α-Al2O3(0001) fluorinated to 5.1 terminal F and 5.1 bridging F per nm², etch step *AlF2 + HCl(g) → *AlF2-Cl + H (on 1 O) (HCl splitting its H-Cl bond), 1.37 nm² cell
functional: r2SCAN+rVV10
Al-Cl distance at the transition state (a bond that the reaction forms): 2.33 Å
chlorine–hydrogen separation in the transition state for the bond that breaks: 1.46 Å
TS imaginary frequency (lower bound): 589 cm⁻¹

clean rutile TiO2(110) slab, ordered monolayer of the phosphonic acid C6H6F9O3P (R-PO(OH)2 → RPO3H* + H*, R = 1H,1H,2H,2H-perfluorohexyl, H* on a surface anion), 3.49 molecules per nm², 2 per cell
functional: rev-vdW-DF2
remark: this kind of calculation missed its lab check; sensitive to the slab's thickness; such changes were mostly too negative; protons moved, so the layer isn't quite the equation's product
WF shift vs. uncoated substrate (flat-band vacuum-level step): 0.10 eV

HfSe2 under HfSSe (S-Hf-Se from the bottom), AbC AcB-stacked bilayer, sites lettered from the bottom, anions in capitals, strained to a common lattice
functional: HSE06-D3(BJ) on r2SCAN+rVV10 geometries
remark: not checked against measurements
ΔV (top vacuum − bottom vacuum): -23.6 mV

gas-phase reaction SiBr4 + HN(CH3)2 → SiBr3N(CH3)2 + HBr
functional: ωB97M-V//ωB97X-D3(BJ)
remark: this method missed its lab check on activation energies
ΔH‡ (298 K, singlet path, vs. separated reactants): 12.0 kJ mol⁻¹

a-In–Ga–Zn–O with cation ratio In:Ga:Zn = 5:1:6, O atom (bonded to 2 In and 1 Zn; 3.09 Å from the defect) at an O vacancy (charge 0; the missing O was bonded to 2 In and 1 Ga; nearest metals In at 1.6 Å, Ga at 1.7 Å, In at 2.4 Å, Zn at 3.3 Å and In at 3.6 Å)
functional: LAK on r2SCAN geometries
remark: such values missed their lab check; a learned potential made the glass; it may ionize in a larger cell
¹⁷O C_Q: 5.85 MHz

gaseous Mo(NtBu)(NH2), name: amido(tert-butylimido)molybdenum
functional: G0W0@ωB97X-D3(BJ)//ωB97X-D3(BJ)
remark: not checked against measurements
ionisation energy of occupied level 7, counted from the highest, degenerate levels grouped: 9.6 eV
ionisation energy of occupied level 8, counted from the highest, degenerate levels grouped: 10.0 eV
ionisation energy of occupied level 9, counted from the highest, degenerate levels grouped: 10.4 eV
ionisation energy of occupied level 10, counted from the highest, degenerate levels grouped: 11.8 eV
ionisation energy of occupied level 11, counted from the highest, degenerate levels grouped: 12.1 eV
ionisation energy of occupied level 12, counted from the highest, degenerate levels grouped: 12.2 eV

ZrHfO4 in P-1, triclinic, indium dopant on a zirconium site, an ordered alloy
functional: r2SCAN
remark: this charge state isn't settled
indium Bader net charge at a total defect charge of +3: 2.05 e

MoN in Pnma, orthorhombic, Cl_{i} diffusion, at rest Cl takes a site of N and pushes that atom out
functional: r2SCAN
remark: not checked against measurements; the small cell strains the interstitial, raising its energy; the small cell strains the saddle, raising its energy; an unconverged hop may be higher; a lower path may have been missed
migration energy Em along [010] excluding zero-point energy: 4.92 eV
energy barrier to diffusion along [010] with zero-point correction: 4.91 eV

the gas-phase silylation WBr5 + SiH2Cl2 → W(SiHCl2)Br4 + HBr
functional: transition-state theory with Eckart tunneling on PW6B95-D3(BJ)//ωB97X-D3(BJ)
remark: not checked against measurements; strong spin-orbit coupling is left out
log10 k at 100 °C (high-pressure limit, k in cm³ molecule⁻¹ s⁻¹): -29.2
log10 k at 200 °C (high-pressure limit, k in cm³ molecule⁻¹ s⁻¹): -26.2
log10 k at 300 °C (high-pressure limit, k in cm³ molecule⁻¹ s⁻¹): -24.2
log10 k at 400 °C (high-pressure limit, k in cm³ molecule⁻¹ s⁻¹): -22.8

Si2N2O in Cmc21, C on N's site next to a vacancy of N, charge +2, atom: C with 3 Si at 1.70 to 1.81 Å, part of the defect
functional: PBEsol ΔSCF on r2SCAN geometries
remark: such values missed their lab check
C 1s core-level shift with respect to C_N in the -1 charge state: 3.01 eV

(Zr, Li)-codoped rock-salt MgO (2 Zr and 4 Li replacing Mg, 16 formula units), lowest arrangement found, stress-free, space group C2/m, pseudocubic axes a ≤ b ≤ c
functional: r2SCAN+rVV10
remark: not checked against measurements
unit cell parameter a: 4.235 Å
cell parameter along the b axis: 4.243 Å
unit-cell edge length c: 4.243 Å
V/f.u.: 19.06 Å3
largest departure of a unit-cell angle from 90°: 0.2 deg

Al(CH3)2Cl adsorbed on Al-terminated Al3Ti(110) precovered with 6.4 I per nm², 1.4 nm² cell
functional: r2SCAN+rVV10//rev-vdW-DF2
remark: the same calculation in rev-vdW-DF2 missed its lab check on clean surfaces; the surface itself rearranges; the layer rearranges into a lower form than its reference; an adsorbed state may be short-lived
adsorption energy (negative values indicate binding): -0.58 eV

surface obtained by adding 10.1 S atoms per nm² to bare Mo(100), recoil ejection of S from the surface, kick along the outward normal to the S atom, which has 4 S-Mo bonds to the surface and is outermost, 0.79 nm² cell at 0 K, one trajectory after a recoil of 5.7 eV
functional: r2SCAN molecular dynamics
potential energy change at 9.22 fs: 0.99 eV
potential energy change at 20.33 fs: 2.72 eV
potential energy change at 35.26 fs: 4.22 eV
potential energy change at 52.57 fs: 4.78 eV
potential energy change at 77.73 fs: 5.08 eV
potential energy change at 111.7 fs: 5.17 eV

SiH3N(CH3)2* → SiH2N(CH3)2* + H* on Br-precovered, Si-terminated TaSi2(10-12) (7.9 Br/nm²), 1.53 nm² cell
functional: rev-vdW-DF2
remark: this method missed its lab check on clean surfaces' barriers; the layer has a lower arrangement that the search missed; the surface itself rearranges; the layer rearranges into a higher form than its reference, and a lower one may exist; may include a further rebuilding of the surface; it binds differently on the clean surface
transition-state energy relative to that on the clean surface, both referenced to the gas phase: 2.43 eV

perovskite-type BaTiO3 in which cadmium replaces 1 of the barium atoms in 8 formula units, stress-free, space group Cm
functional: HSE06 on r2SCAN+rVV10 geometries
remark: not checked against measurements; functionals give different space groups
computed VBM–CBM gap: 3.4 eV

hydroxylated monoclinic HfO2(-111), with 2.3 terminal OH and 2.3 bridging OH per nm², N atom (bonded to C and W; one of 2 alike) of intact adsorbed W(NtBu)2(NMe2)2, coverage 0.57 per nm²
functional: r2SCAN ΔSCF on r2SCAN+rVV10 geometries
remark: not checked against measurements; at best metastable, as a reacted form is lower
core-level N 1s binding-energy shift (relative to N bonded to C and W in gaseous W(NtBu)2(NMe2)2): 0.22 eV
initial-state part of the N 1s shift (relative to N bonded to C and W in gaseous W(NtBu)2(NMe2)2): 1.07 eV
final-state (screening) part of the N 1s shift (relative to N bonded to C and W in gaseous W(NtBu)2(NMe2)2): -0.85 eV